First-principles data

| Compound | Symmetry | System | Functional | Remark | Result |
|---|---|---|---|---|---|
| α-quartz SiO2 | P3221 | Hf on Si's site next to Mg on Si's site, charge -1, spin 1/2, about C1 symmetry, nucleus: Si with 4 O at 1.61 to 1.65 Å, 4.15 Å from the atom with the most spin | HSE06 | HSE06, which gave the structure, may spread the hole too far; the isotropic part lacks core polarization | isotropic ²⁹Si hyperfine coupling a 0.86 MHz; axial ²⁹Si hyperfine coupling b (A∥ = a + 2b) -0.20 MHz |
| the reactant complex of the gas-phase protolysis W(OH)2F4 + H2O → W(OH)3F3 + HF | - | singlet | ωB97X-D3(BJ) | - | entropy at 298 K and 1 bar relative to the separated reactants -142.0 J/(mol K); H-O distance (additional bond between the two reactants) 1.63 Å; H-O Mayer bond order (additional bond between the two reactants) 0.15; total Hirshfeld charge on the first reactant's atoms -0.13 e |
| the reaction AlHCl* → AlCl* + H* on Al/Cu-terminated θ-CuAl2(101) | - | - | rev-vdW-DF2 | this method puts whole depositions too far uphill | reaction energy (each species adsorbed separately) -0.17 eV |
| amorphous phase of In-Ga-Zn-O with 3:2:1 cation stoichiometry | - | In atom (bonded to 6 O; 3.63 Å from the defect) at interstitial H (charge -1; as H on metal; nearest metals In at 1.8 Å, Zn at 2.1 Å, Ga at 2.7 Å, Zn at 3.1 Å and Ga at 3.5 Å) | r2SCAN | such values missed their lab check, which had only other elements; a learned potential made the glass; usually not the lowest form at this charge; the sign means little, as η is near 1 | quadrupole coupling C_Q of ¹¹⁵In 150 MHz; field-gradient asymmetry η 0.96 |
| amorphous In2O3 | - | O atom (bonded to 4 In; 2.87 Å from the defect) at an O vacancy holding one H (charge +1; as H on metal; the missing O was bonded to 4 In; nearest metals In at 1.9 Å, In at 2.2 Å, In at 2.2 Å, In at 2.7 Å and In at 3.4 Å) | LAK on r2SCAN geometries | such values missed their lab check; a learned potential made the glass; the sign means little, as η is near 1 | quadrupole coupling C_Q of ¹⁷O -1.73 MHz |
| the reaction HfCp(NH)Cl2* → HfCpNCl2* + H* on Hf/N-terminated HfN(100) | - | - | r2SCAN+rVV10//rev-vdW-DF2 | this method puts whole depositions too far uphill | reaction energy (each species adsorbed separately) 0.27 eV |
| aqueous [Pt(NO3)(OH)3(H2O)2] | - | octahedral, singlet, ligand bound by 1 O; ligand, in any protonation state: nitrate | B3LYP-D4/C-PCM with no outer waters | - | bond length from Pt to the ligand's O 2.090 Å; bond length from Pt to hydroxide 1.956 Å; bond length from Pt to water 2.112 Å |
| Pd2Si | P-62m | Fe2P-type, uniaxial tension along [10-10], other stress components relaxed | r2SCAN | past the first instability in r2SCAN | distance between the Pd-Si neighbours that the load stretches most (at 50% tensile strain) 4.232 Å; distance between the Pd-Si neighbours that the load stretches most (at 52.5% tensile strain) 4.381 Å; distance between the Pd-Si neighbours that the load stretches most (at 55% tensile strain) 4.526 Å |
| In-Ga-O in the amorphous phase (In:Ga at. ratio 1:1) | - | Ga atom (bonded to 4 O; 3.97 Å from the defect) at an O vacancy with one H 2.6 Å away (charge -1; as H on metal; the missing O was bonded to 2 In and 1 Ga; the metals nearest to the vacant site are Ga at 1.6 Å, In at 1.9 Å, In at 2.0 Å, Ga at 3.6 Å and In at 3.7 Å) | r2SCAN | such values missed their lab check; a learned potential made the glass; metals trap two of the electrons, and in HSE06 such forms are almost never as stable as charge +1 | quadrupole coupling C_Q of ⁷¹Ga -20.4 MHz; field-gradient asymmetry η 0.59 |
| Ir(chd)(ads) + O(ads) → Ir(ads) + cyclo[CH(O)CHCH2CH2CHCH](ads) on Ir(100) | - | chd: 1,3-cyclohexadiene | RPBE//rev-vdW-DF2 | this method puts whole depositions too far uphill | reaction energy (each species adsorbed separately) 1.02 eV |
| dissociative electron attachment to gas-phase WCl4(NH2) yielding WCl3(NH2)⁻ + Cl | - | - | CCSD(T)//ωB97X-D3(BJ) | not checked against measurements | thermochemical threshold energy at 0 K 1.33 eV |
| CH3OH* dissociation to CH2OH* and H* on the Mo(321) surface at a Cp precoverage of 2.4 nm⁻² | - | surface cell area 1.67 nm² | RPBE//rev-vdW-DF2 | the layer has a lower arrangement that the search missed; any barrier to entering the layer is left out | energy of the transition state relative to the gas-phase reactant 1.31 eV |